According to PBEsol, Mo2NbCN2 (P3m1) (on the lattice of Ta2NbCN2) has a ρab (phonon-limited, 300 K) of 28.89 micro-ohm cm, an e-ph resistivity at 300 K (I ∥ c) of 51.35 micro-ohm cm, an e-ph coupling constant of 0.506 and a mean free path le of conduction electrons at 300 K of 5.238 nm.
According to PBE, rhombohedral ZrSiC2 (R3m) (+2.25% uniaxial deformation along [0001], cell otherwise fixed) has a me* of 0.49 m₀.
At the PBEsol level, O3-RhNaO2 (-3% biaxial strain parallel to (0001)) shows a hole conductivity effective mass (directional harmonic mean) of 3.223 m₀, a strain-induced change in total energy of 19.32 meV/atom and a half-trace of the in-plane stress tensor (compression negative) of -9.472 GPa.
At the PBEsol level, tetragonal Nb2Ta (I4/mmm) (lattice fixed to that of TaMo2) shows a ⟨ρλ⟩ (orientational average) of 4.029 10⁻¹⁶ Ω m², a basal-plane ρλ of 3.798 10⁻¹⁶ Ω m², a product of resistivity and electron mean free path along the c direction of 4.585 10⁻¹⁶ Ω m², a ν_VRH of 0.398, a longitudinal wave velocity of the polycrystalline aggregate of 5.192 km/s and a transverse acoustic velocity vT in polycrystalline form of 2.141 km/s.